At the AM05 level, 2H-CuInO2 [P63/mmc] (+2% uniaxial strain along [0001]) (remark: doubtful) shows a uniaxial stress (tension positive) of 4.866 GPa. According to r²SCAN, Pb4SSe3 [P4/mmm] (-4.5% uniaxial strain along [001], other dimensions held) has a uniaxial stress (tension positive) of -7.958 GPa. At the GGA-PBEsol level, Li<sub>4</sub>CuAsF<sub>3</sub> [P6/mmm] (+1.5% strain applied along the [0001] axis) (remark: doubtful) shows a uniaxial stress (tension positive) of 1.294 GPa. According to GGA-PBEsol, AuCuSn<sub>2</sub> [P-3m1] (+2.4% strain applied along the [0001] axis) (remark: doubtful) has a uniaxial stress (tension positive) of 2.863 GPa. According to optB88-vdW, monoclinic strontium acetylide (-2% strain applied along the [001] axis) has a uniaxial stress (tension positive) of -0.505 GPa. At the GGA-PBE level, NaYbSe<sub>2</sub> [R-3m] (-3% strain applied along the [1-100] axis) (remark: 4f levels left out) shows a uniaxial stress (tension positive) of -2.408 GPa. At the r²SCAN level, Sr<sub>2</sub>TiFeO<sub>6</sub> [Fm-3m] (-1.5% strain applied along the [110] axis) shows a uniaxial stress (tension positive) of -3.848 GPa. At the GGA-PBEsol level, AlGaO<sub>3</sub> [R3c] (+1% [0001] uniaxial strain, lateral dimensions fixed) (remark: doubtful) shows a uniaxial stress (tension positive) of 3.992 GPa.